Calculated properties

Q: What does ωB97M-V//ωB97X-D3(BJ) give for gaseous SnF4(NH3) (name: amminetetrafluorotin) (remark: not checked against measurements)?
A: The vertical ionisation energy (VIE) is 13.29 eV, the IE_ad (cation made up of loosely associated fragments) is 10.74 eV, the EA_v is 0.38 eV, the adiabatic electron affinity is 1.48 eV and the vertical photodetachment energy of the anion is 2.99 eV.

Task: estimate the DD-r2SCAN result for tungsten substituting for hafnium paired with an oxygen monovacancy in monoclinic HfO<sub>2</sub> (space group P2<sub>1</sub>/c) (in its lowest form at each charge) (remark: the supercell may bias an open shell's anisotropy; not checked against measurements).
Answer: formation energy sensitivity to equibiaxial tensile strain in the (001) plane for the defect with charge 0, ∂E<sub>form</sub>/∂ε 69 meV/% and strain coefficient of the formation energy for uniaxial stress along [100], tension positive, charge state q = 0 16 meV/%

Task: estimate the r2SCAN+rVV10 result for the removal of one surface atom as Cu(g) on O-covered Cu(111) at a coverage of 13.7 O atoms/nm², starting from the clean surface (0.66 nm² cell) (remark: not checked against measurements; a rebuilt layer, which a real surface needn't reach; an upper bound).
Answer: energy cost of removal at the easiest site found, with any ligands abstracted from the surface 4.38 eV

Task: estimate the binary-encounter-Bethe (BEB) theory on Hartree-Fock orbitals with an ωB97M-V threshold result for gaseous GeH2(NMe2) (name: (dimethylamido)dihydridogermanium) (remark: not checked against measurements).
Answer: electron-impact TICS at 8 eV 0.121 Å², electron-impact TICS at 10 eV 0.510 Å², electron-impact TICS at 12 eV 1.01 Å², electron-impact TICS at 15 eV 2.20 Å², electron-impact TICS at 20 eV 4.78 Å² and electron-impact TICS at 30 eV 8.60 Å²

Task: estimate the LAK on r2SCAN geometries result for an In atom (bonded to 5 O and 1 H; to 5 O without the defect; 2.10 Å from the defect) at interstitial H (charge -1; as H on metal; nearest metals Zn at 1.8 Å, Zn at 1.9 Å, In at 2.1 Å, Zn at 2.9 Å and Zn at 3.0 Å) in amorphous In-Zn oxide (In:Zn = 1:3) (remark: such values missed their lab check, which had only other elements; a learned potential made the glass; usually not the lowest form at this charge).
Answer: ¹¹⁵In quadrupole coupling C_Q (eQV_zz/h) 193 MHz

Q: What does HSE06 (partly with r2SCAN force constants) + T-matrix and Boltzmann transport give for lead substituting for gallium in wurtzite GaN (charge +1, no free-carrier scattering, averaged over directions) (remark: the same calculation in r2SCAN missed its lab check on dopants that give free carriers; the defect's scattering is probably a little low; from a small supercell, whose images affect the defect strongly)?
A: The κ<sub>ph</sub> (T = 300 K, n<sub>def</sub> = 1 × 10¹⁷ cm⁻³) is 238 W/(m·K), the κ<sub>L</sub> at 300 K with 1 × 10¹⁸ defects/cm³ is 229 W/(m·K), the phonon contribution to the thermal conductivity at 300 K with 1 × 10¹⁹ defects per cm³ is 189 W/(m·K), the phonon thermal conductivity at 300 K and a defect density of 1 × 10²⁰ cm⁻³ is 100 W/(m·K) and the phonon thermal conductivity at 300 K and a defect density of 1 × 10²¹ cm⁻³ is 32.2 W/(m·K).

Q: What does LAK + Boltzmann transport with a constant relaxation time give for YCd<sub>3</sub> (space group Fm-3m) (r2SCAN structure) (remark: the same calculation in r2SCAN missed its lab check on Hall coefficients for a constant mean free path)?
A: The weak-field ordinary Hall coefficient at 295 K is -3.81 ×10⁻¹⁰ m³/C.

Task: estimate the r2SCAN+rVV10 result for an isolated Ru adatom on the bare TiN(100) surface (remark: this method missed its lab check on barriers).
Answer: lowest-barrier direction's hop activation energy 0.377 eV

Task: estimate the r2SCAN-D4/SMD//B3LYP-D4 result for Si-C bond breaking by HF<sub>2</sub>⁻ in the water-solvated Si(CH<sub>3</sub>)<sub>3</sub>-CH<sub>3</sub> cluster model of a low-permittivity organosilicate (3 further explicit waters, etchant at 1 mol/L, an alternative to the lowest path found, direct path with no adduct) (remark: this method missed its lab check).
Answer: Gibbs free energy of activation ΔG‡ at 25 °C for the greatest climb from the reactants or any previously reached minimum 194.3 kJ mol⁻¹

Task: estimate the TASK result for V_O–S complex near the a-Al<sub>2</sub>O<sub>3</sub>/a-InGa<sub>3</sub>Zn<sub>2</sub>O<sub>8</sub> interface (0.7 Å into the amorphous Al2O3 from interface 1) (remark: one site in one model; shallow levels aren't counted; includes a wider rearrangement of the stack; its depth differs with its charge).
Answer: thermodynamically stable charge state with E<sub>F</sub> at the valence band maximum of amorphous InGa<sub>3</sub>Zn<sub>2</sub>O<sub>8</sub> 4 e and most stable charge state when E<sub>F</sub> lies at the CBM of a-InGa<sub>3</sub>Zn<sub>2</sub>O<sub>8</sub> 0.00 e

Task: estimate the ωB97M-V//ωB97X-D3(BJ) result for MnOBr<sub>2</sub>⁺(g) dissociating from its rearranged geometry to MnBr<sub>2</sub>(g) and O⁺(g) (remark: not checked against measurements; the double hybrid and the other functionals disagree).
Answer: 0 K dissociation energy 6.21 eV

Task: estimate the r2SCAN-D4/SMD//B3LYP-D4 result for aqueous Si–N bond cleavage in Si(NH<sub>2</sub>)<sub>2</sub>F-NHSiH<sub>3</sub> (Si3N4 cluster model) by H2O with the assistance of NH<sub>3</sub> (3 further explicit waters, etchant at 1 mol/L, an alternative to the lowest path found, associative path) (remark: this method missed its lab check; ωB97M-V's Si-N barriers are far below those from measured etch rates).
Answer: Gibbs free energy of activation ΔG‡ at 25 °C for the greatest climb from the reactants or any previously reached minimum 50.5 kJ mol⁻¹

Task: estimate the LC-ωPBE-D3(BJ)/SMD//B3LYP-D4 result for aqueous Ge-H bond breaking on germanium (GeH(GeH<sub>3</sub>)<sub>2</sub>-H cluster) with HCl as the etching species (3 further explicit waters, etchant at 1 mol/L, its parts already together, direct path with no adduct) (remark: this method missed its lab check; ωB97M-V's barriers for Ge and SiGe are far above those from measured etch rates).
Answer: Gibbs free energy of activation ΔG‡ at 25 °C for the greatest climb from the reactants or any previously reached minimum 119.8 kJ mol⁻¹ and per-bond log10 TST rate (rate in s⁻¹) for 1 M preassociated etchant at T = 25 °C -8.2

Task: estimate the r2SCAN+rVV10 on rescaled r2SCAN geometries result for Cl bound to a monovacancy in W (space group Im-3m) (vacancies in equilibrium, under 1 bar of Cl2, if no compound forms) (remark: not checked against measurements).
Answer: base-10 logarithm of the solid solubility of chlorine at 100 °C in atoms per matrix atom -62.8, base-10 logarithm of the solid solubility of chlorine at 400 °C in atoms per matrix atom -36.4 and base-10 logarithm of the solid solubility of chlorine at 800 °C in atoms per matrix atom -24.1

Q: What does ωB97M-V/SMD//B3LYP-D4 give for Si-Br bond cleavage in Si(SiH<sub>3</sub>)<sub>3</sub>-Br (cluster model of halogen-etched Si) by aqueous OH⁻ (3 further explicit waters, etchant at 1 mol/L, direct path with no adduct) (remark: this method missed its lab check; rough, as its top isn't a saddle)?
A: The gas-phase electronic energy term in the Gibbs free energy barrier ΔG‡ at 25 °C is -57.4 kJ mol⁻¹, the continuum solvation component of the Gibbs free energy barrier at 25 °C is 30.0 kJ mol⁻¹, the zero-point vibrational energy (ZPVE) contribution to the Gibbs energy of activation at 25 °C is 10.5 kJ mol⁻¹, the thermal enthalpy component of the free energy barrier at 25 °C is -0.7 kJ mol⁻¹ and the entropic contribution (−TΔS‡) to the Gibbs free energy of activation at 25 °C is 56.1 kJ mol⁻¹.

Q: What does ωB97M-V//ωB97X-D3(BJ) give for gaseous IrO(C2H4)Cp?
A: The relative energy of the triplet state (singlet taken as zero) is 11.6 kJ mol⁻¹.

Task: estimate the r2SCAN+rVV10 result for antipolar orthorhombic (Pbca) Hf<sub>0.5</sub>Zr<sub>0.5</sub>O<sub>2</sub> doped with 6.25 cat.% Sc, charge-compensated by oxygen vacancies on 1.56% of the O sites (clamped to the polar phase's (111) plane at +3% biaxial strain, in its own lowest orientation, one quasi-random Hf15Zr15Sc2O63 cell).
Answer: mean q<sub>B</sub>(Sc) 2.12 e, mean q<sub>B</sub>(Hf) 2.73 e, mean q<sub>B</sub>(Zr) 2.69 e and mean q<sub>B</sub>(O) -1.36 e

Q: What does B2GP-PLYP-D3(BJ)//ωB97X-D3(BJ) give for the gas-phase dissociative ionization e⁻ + Zn(CH2tBu)Cl → Zn(CH2tBu) + Cl⁺ + 2 e⁻ (remark: not checked against measurements)?
A: The thermochemical reaction threshold ΔE(0 K) is 17.50 eV.

Q: What does PBEsol on HSE06 geometries give for interstitial H (charge 0; spin moment 1 μB; 1.9 Å into the Si from the interface; nearest its centre are H at 0.0 Å, Si at 1.5 Å and Si at 2.3 Å) in a stack of SiO2 on Si(001) (model 2) (remark: atoms' shifts narrowly missed their lab check; one small model of the interface)?
A: The initial-state Si 2p binding energy shift due to the defect, for a single atom 3.8 Å from the defect centre is -0.11 eV, the initial-state Si 2p binding energy shift due to the defect, for a single atom 4.0 Å from the defect centre is -0.12 eV and the mean initial-state Si 2p core-electron binding energy shift (ΔCEBE) induced by the defect on 2 atoms lying 4.1 Å from its centre is 0.09 eV.

Q: What does HSE06 on r2SCAN geometries give for an O atom (neighbours Ga at 1.84 Å (which has 3 O), Ga at 1.94 Å (5 O), Ga at 1.99 Å (6 O); 2.9 Å from the defect) at an O vacancy (charge +1; the missing O was bonded to 3 Ga; nearest metals Ga at 1.6 Å, Ga at 1.9 Å, Ga at 2.3 Å, Ga at 3.0 Å and Ga at 3.7 Å) in amorphous-phase Ga<sub>2</sub>O<sub>3</sub> (remark: a learned potential made the glass; this form is never the stable one in HSE06)?
A: The local s spin magnetization inside the PAW sphere is 0.005 electrons and the p-projected spin density integrated over the atomic PAW sphere is 0.048 electrons.

Q: What does ωB97X-D3(BJ) give for gaseous ScFCl2⁻ (doublet, anion of: dichlorofluoroscandium)?
A: The stockholder (Hirshfeld) charge on Sc is 0.22 e, the stockholder (Hirshfeld) charge on F is -0.40 e, the charge on each chlorine atom by Hirshfeld partitioning is -0.41 e, the unpaired spin population on scandium from Hirshfeld analysis is 0.95, the unpaired spin population on fluorine from Hirshfeld analysis is 0.01 and the Hirshfeld spin population per Cl atom is 0.02.

Q: What does r2SCAN-D4//ωB97X-D3(BJ) give for the gas-phase dissociative ionization e⁻ + WO2H(OiPr) → WO2H⁺ + OiPr + 2 e⁻ (remark: not checked against measurements)?
A: The thermochemical reaction threshold ΔE(0 K) is 14.07 eV.

Q: What does HSE06 on r2SCAN geometries give for an O atom (bonded to 1 In and 2 Ga; 3.91 Å from the defect) at interstitial H (charge +1; as a hydroxyl; nearest metals Ga at 2.5 Å, In at 2.8 Å, In at 2.9 Å, In at 3.0 Å and In at 3.0 Å) in low-density amorphous InGaZnO<sub>4</sub> (4.75 g/cm³) (remark: such values missed their lab check; a learned potential made the glass; includes a lasting rearrangement of the glass)?
A: The ¹⁷O C_Q is 5.43 MHz.

Q: What does binary-encounter-Bethe (BEB) theory on Hartree-Fock orbitals with an ωB97M-V threshold give for gaseous Si(nPr)(OMe) (name: methoxo(propyl)silicon) (remark: not checked against measurements)?
A: The Maxwellian electron-impact ionization rate coefficient at T<sub>e</sub> = 2 eV is 6.3e-16 m³/s, the Maxwellian electron-impact ionization rate coefficient at T<sub>e</sub> = 3 eV is 4e-15 m³/s, the Maxwellian electron-impact ionization rate coefficient at T<sub>e</sub> = 5 eV is 2.3e-14 m³/s and the Maxwellian electron-impact ionization rate coefficient at T<sub>e</sub> = 10 eV is 1.1e-13 m³/s.